An In atom (bonded to 5 O at 2.03 to 2.32 Å) in a-InGaZnO (In:Ga:Zn = 3:1:2) (defect-free, quenched sample 6) was studied in r2SCAN with semicore states (remark: such values missed their lab check, which had only other elements; a learned potential made the glass), where its nuclear quadrupole interaction constant C_Q(¹¹⁵In) equals -127 MHz.